Computed values

Q: What does r2SCAN+rVV10 give for the etch step (*O)2Si(OH)2 + H2O(g) → (*O)Si(OH)3 + *OH (H2O breaking the Si-O back bond; once the site has reacted with 1 H2O) on OH-functionalized amorphous SiO2 at 4.1 OH/nm² (scission of the 1.63 Å bond at the Si with starting Si-O bonds of 1.61, 1.63, 1.63 and 1.63 Å, in-plane cell area 1.45 nm²) (remark: one patch of a glass that a learned potential made; one site of one small amorphous model; the surface is metastable, as it has a lower form)?
A: The new Si-O bond length in the product is 1.64 angstrom and the new O-H bond length in the product is 0.97 angstrom.

Q: What does r2SCAN+rVV10 give for the etch step (*Si)(*SiH)SiF2 + H2O2(g) → (*Si)SiF2(OH) + *SiH(OH) (H2O2 breaking the Si-Si chain bond; once the site has reacted with 1 HF) on (110) surface of silicon with every outermost atom terminated by a single hydrogen atom (1.25 nm² surface cell)?
A: The length of the new Si-O bond in the product (shorter of two) is 1.65 Å and the length of the new Si-O bond in the product (longer of two) is 1.71 Å.